First-principles data

DFT (r2SCAN) predicts that intermetallic YGaSn (space group P3m1) has an enthalpy of formation of -0.62 eV per atom.
r2SCAN+rVV10 shifted to the HSE06 gap gives Cs₂ThS₃ (cesium thorium sulfide) (space group C2/m) a direct absorption onset at α = 1 μm⁻¹ of 3.91 eV, a computed absorption onset energy minus bandgap of 0.28 eV, a direct absorption onset at α = 10 μm⁻¹ of 4.11 eV, an α_dir(589 nm) of 0.00 per μm and an ideal solar cell efficiency η (thickness L = 0.5 μm, direct absorption) of 0.1 %.